K2CoCl4 [P21/m] by r2SCAN+U+rVV10 -> mh* (∥ b) 4.7 m₀, hole mass 5° off the c-axis 27 m₀, hole mass 5° off the bc-plane normal 33 m₀
Br2 Ce1 [R3m] by r2SCAN+rVV10 -> in-plane (ab) hole effective mass 1.5 m₀
AgHg2Br5 [Cm] by r2SCAN+rVV10 -> hole mass 5° off the bc-plane normal 0.86 m₀, hole mass 5° off the c-axis 1.9 m₀, mh* (∥ b) 1.9 m₀
Br2 I2 K2 Sr1 [C2/m] by r2SCAN+rVV10 -> mh* (∥ b) 0.57 m₀, hole effective mass mh* at 4° to the [10−1] axis 4.6 m₀, hole mass 21° off the ab-plane normal 7.3 m₀
C12H18Br4 [Cc] by r2SCAN+rVV10 -> mh* along c 4.3 m₀
At2 Eu2 Se1 [R-3m] by r2SCAN+rVV10 -> in-plane (ab) hole effective mass 3.7 m₀, mh* along c 24 m₀
YP5O14 [Pnma] by r2SCAN -> mh* along a 8.9 m₀, mh* along c 15 m₀, mh* (∥ b) 24 m₀
Cs3PdH5 [P4/mbm] by r2SCAN -> in-plane (ab) hole effective mass 0.79 m₀, mh* along c 0.86 m₀
Np1 O8 Pa1 Zn2 [C2/m] by r2SCAN -> mh* along a 0.76 m₀, mh* (⊥ ab plane) 6.8 m₀, mh* (∥ b) 22 m₀
Eu1 Ge1 O6 Ru1 [P312] by r2SCAN -> in-plane (ab) hole effective mass 17 m₀, mh* along c 10 m₀
Au1 Cs4 F1 S1 [I4mm] by r2SCAN+rVV10 -> in-plane (ab) hole effective mass 5.1 m₀
Cu(C4H4N2)(SCN) [P21] by r2SCAN+rVV10 -> mh* (∥ b) 0.91 m₀, mh* along a 3.0 m₀
Co1 Cs2 O12 U3 [R-3m] by r2SCAN+U -> in-plane (ab) hole effective mass 8.8 m₀, mh* along c 1.1 m₀
C13H14O5 [P21] by r2SCAN+rVV10 -> mh* along a 5.2 m₀, mh* (∥ b) 14 m₀
La(SO4)(OH) [P21/c] by r2SCAN -> hole mass 15° off the c-axis 1.3 m₀, hole mass 15° off the bc-plane normal 3.6 m₀
O13 Te5 Tm2 [P-1] by r2SCAN+rVV10 -> hole effective mass mh* at 9° to the [101] axis 1.2 m₀, hole effective mass at 9° from the normal to the ac plane 3.8 m₀, hole effective mass mh* at 23° to the [10−1] axis 5.6 m₀